| crystal | space group | case | method | remark | result |
|---|---|---|---|---|---|
| monoclinic indium gallium zinc oxide | P2/m, #10 | Mg–F defect pair (Mg_Zn–F_i), ordered cations, ground-state configuration in each charge state | HSE | not checked against measurements | hydrostatic strain-induced shift in formation energy for charge state q = -1 at ΔV/V = -1.5%, with EF at the valence band maximum 89 meV; hydrostatic strain-induced shift in formation energy for charge state q = -1 at ΔV/V = +1.5%, with EF at the valence band maximum -96 meV; ΔE_form (-2% biaxial strain, (001) plane, q = -1, EF at VBM) 412 meV; ΔE_form (+2% biaxial strain, (001) plane, q = -1, EF at VBM) -428 meV; ΔE^f (q = -1, EF = Ev, σ ∥ [100], ε = -1%) 54 meV; ΔE^f (q = -1, EF = Ev, σ ∥ [100], ε = +1%) -52 meV |
| 4H-SiC | P63mc | B on C's site next to a vacancy of C, in its lowest form at each charge | HSE | not checked against measurements | hydrostatic strain-induced shift in formation energy for charge state q = +1 at ΔV/V = -1.5%, with EF at the valence band maximum 85 meV; hydrostatic strain-induced shift in formation energy for charge state q = +1 at ΔV/V = +1.5%, with EF at the valence band maximum -95 meV; ΔE_form (-2% biaxial strain, (001) plane, q = +1, EF at VBM) 174 meV; ΔE_form (+2% biaxial strain, (001) plane, q = +1, EF at VBM) -139 meV; ΔE_form (-1% strain, uniaxial stress ∥ [100], q = +1, EF at VBM, most stable orientation) 68 meV; ΔE_form (+1% strain, uniaxial stress ∥ [100], q = +1, EF at VBM, most stable orientation) -24 meV |